[r²SCAN] In5PtZr (P4/mmm), Pd_Pt defect, substituted fraction x = 1/4: substitutional energy = 0.17 eV
[optB88-vdW] TaP (I4_1md), Mn_Ta defect, substituted fraction x = 1/18 (remark: doubtful: it includes the strain energy of another functional's geometry): substitutional energy = 1.89 eV
[r²SCAN] PtBa2Si (Amm2), Zn_Si defect, substituted fraction x = 1/8: substitutional energy = 1.00 eV
[GGA-PBEsol] MnMoWV (F-43m), Ti_V defect, substituted fraction x = 1/8 (remark: doubtful): substitutional energy = -0.39 eV
[GGA-PBEsol] A15 IrTi3, Ga_Ti defect, substituted fraction x = 1/24: substitutional energy = -0.36 eV
[r²SCAN+rVV10] K2NiF4-type RuSr2O4, Sc_Sr defect, substituted fraction x = 1/10: substitutional energy = -0.49 eV
[r²SCAN] Ga6Te5Se, Hg_Ga defect (site 2 of 6) in a sheet, substituted fraction x = 1/18: substitutional energy = 1.34 eV
[r²SCAN] ordered In0.4Al0.6P (C2), Sn_In defect, substituted fraction x = 1/6: substitutional energy = 1.71 eV
[PET-MAD-S 1.6 (machine-learned potential)] tetragonal PtS, Zr_Pt defect, substituted fraction x = 1/16: substitutional energy = -2.32 eV
[r²SCAN] BiAg3Te4 (C2/m), P_Te defect (next to 4 Ag and 2 Bi), substituted fraction x = 1/12: substitutional energy = 1.20 eV
[HSE] InNi5V (P4/mmm), Zn_Ni defect (10-fold site), substituted fraction x = 1/20: substitutional energy = 0.55 eV
[PET-OMat-S (machine-learned potential)] Sn5RhLa (P4/mmm), Ga_Sn defect (11-fold site), substituted fraction x = 1/20: substitutional energy = -0.12 eV
[r²SCAN+D3(BJ)] BiAs3S6 (P21/m), Te substituting for S (site 1 of 6), 1 in 24: substitutional energy = 0.21 eV
[r²SCAN] tetragonal YC2 (I4/mmm), B substituting for C, 1 in 16: substitutional energy = 0.54 eV
[vdW-DF2] La2SrO4 (Fd-3m), Ba_La defect, substituted fraction x = 1/8 (remark: doubtful: it includes the strain energy of another functional's geometry): substitutional energy = 3.96 eV
[BEEF-vdW] berndtite (SnS2) (P-3m1), Ge_Sn defect, substituted fraction x = 1/9 (remark: doubtful: it includes the strain energy of another functional's geometry): substitutional energy = 0.79 eV
[GGA-PBEsol] MgHOF (Pnma), Cl_O defect, substituted fraction x = 1/8: substitutional energy = 6.19 eV
[GGA-PBEsol] ordered Mg0.5Cd0.25Zn0.25Te (Amm2), Al_Cd defect, substituted fraction x = 1/4 (remark: doubtful): substitutional energy = 0.91 eV
[GGA-PBEsol] Cu3Ir4O12 (Im-3), Au_Cu defect, substituted fraction x = 1/6: substitutional energy = 1.58 eV
[GGA-PBEsol] Al3Zn4La2Si (C222), Au_Zn defect (site 2 of 3), substituted fraction x = 1/12: substitutional energy = -0.90 eV
[MACE-MPA-0 (machine-learned potential)] stannite Cu2ZnGeSe4 (I-42m), Pt substituting for Cu, 1 in 8: substitutional energy = 0.92 eV
[HSE] PdHf6As2 (P31m), Zr_Hf defect (4-fold site), substituted fraction x = 1/18: substitutional energy = -0.07 eV
[r²SCAN] Gd3MgO (R-3m), Mn_Mg defect, substituted fraction x = 1/6: substitutional energy = 0.46 eV
[MACE-MPA-0 (machine-learned potential)] Cu4CaP2 (R-3m), Si_P defect, substituted fraction x = 1/8: substitutional energy = 0.60 eV